DFT results

YGa4 (100) (Imma, orthorhombic) (film thickness 4.4 Å) was studied in PBEsol, where its density of states within about 0.2 eV of the Fermi level equals 0.443 states/eV per atom.
Hf5PtZn4 (101) (P4/mmm, tetragonal) (film thickness 12.9 Å) was studied in r2SCAN+D3(BJ)-ATM+SOC, where its work function equals 4.06 eV.
Within HSE06, CaMg3F8 (Immm) is found to have a mean distance from Ca to its 6 nearest neighbours of 2.210 Å.
Within HSEsol, V9Ir (C2/m, monoclinic) is found to have a calculated band gap of 0.00 eV.
Within N12-SX, the (100) surface of LaZnPO (P4/nmm) (8.0 Å film) is found to have an electron affinity of 1.97 eV.
Within PET-MAD-S 1.6 (machine-learned potential), substitutional sulfur on the tellurium site in LaAgSeTe (P2_1/c, monoclinic) (1 of 8 replaced) is found to have a substitution energy of -0.40 eV.
Mn2FeSn (110) (F-43m, cubic) (film thickness 8.4 Å) was studied in PBEsol, where its work function equals 4.47 eV.
Within r2SCAN, a neutral vacant tin site in a sheet of SnPtS2Se2 (periodic cell with 36 atoms) (remark: doubtful) is found to have an electron affinity of 4.90 eV.
Within HSE06, Gd2Mo3O12 (P-421m) is found to have a formation energy of -2.54 eV/atom.
Substitutional copper on the palladium site in SrPdGe3 (I4mm, tetragonal) (1 of 5 replaced) was studied in r2SCAN, where its substitution energy equals 1.09 eV.
Substitutional platinum on the copper site in Ag3Cu (P-6m2, hexagonal) (1 of 9 replaced) was studied in SCAN+rVV10, where its density of states within about 0.4 eV of the Fermi level equals 0.276 states/eV per atom.
Within LDA, a sheet of Mo2S2SeTe (Cm) (2 layers) (remark: doubtful) is found to have an electron affinity of 4.99 eV.
The (100) surface of Ag3Sn (I4/mmm) (8.4 Å film) was studied in HSE06, where its calculated band gap equals 0.00 eV. When bulk Ag3Sn (Pmmn) is measured, the band gap is 0 eV (a metal, no gap).
Within HSE06, La2Pd6Al (10-10) (P-3m1, trigonal) (film thickness 9.9 Å) (remark: doubtful: it includes the strain energy of another functional's geometry) is found to have a surface energy of 1.29 J/m2.
A neutral vacant tellurium site in AgCuIn2Se2Te2 (C2, monoclinic) (relative to the pure elements, supercell of 32 atoms) was studied in vdW-DF-C09 (remark: doubtful: it includes the strain energy of another functional's geometry), where its formation energy equals 1.69 eV.
The (101) surface of SrCa2Au3 (P4/mmm) (13.8 Å film) was studied in PBEsol, where its density of states within about 0.2 eV of the Fermi level equals 0.671 states/eV per atom.
ZnSe (11-20) (R3m, rhombohedral) (film thickness 8.0 Å) was studied in r2SCAN, where its calculated band gap equals 2.56 eV. In experiments on bulk ZnSe (cubic, F-43m), the band gap is 2.6 eV.
Within DD-r2SCANH, substitutional cadmium on the indium site (site 1 of 2) in InGaN2 (Cc, monoclinic) (1 of 12 replaced) (remark: doubtful) is found to have a net spin moment of the cell of 1 μB.
Substitutional nitrogen on the oxygen site in HfZr3O (R-3m, rhombohedral) (1 of 7 replaced) was studied in r2SCAN, where its substitution energy equals 1.85 eV.
Within HSE06, a (110) surface slab of Cu8Sb (~11 Å thick, outermost Cu replaced by Ag) is found to have a density of states within about 0.2 eV of the Fermi level of 0.290 states/eV per atom.
Within HSE06, a neutral Ti vacancy in TiNi4Au (F-43m) (24-atom cell, from the pure elements) (remark: doubtful: it includes the strain energy of another functional's geometry) is found to have a formation energy of 4.61 eV.
Tc substituting for Re in ReAgF6 (R-3) (1 in 4) was studied in HSE06, where its density of states within about 0.4 eV of the Fermi level equals 0.225 states/eV per atom, its spin polarisation near the Fermi level equals 99.52 %, its net spin moment of the cell equals 8 μB and its largest spin moment on one atom equals 1.893 μB.
Within SG4, ZnSnBi2 (110) (I-42d, tetragonal) (film thickness 9.1 Å) is found to have a work function of 4.10 eV.
Within PBEsol, substitutional gallium on the silver site in delafossite AgInO2 (1 of 7 replaced) is found to have a substitution energy of -0.81 eV.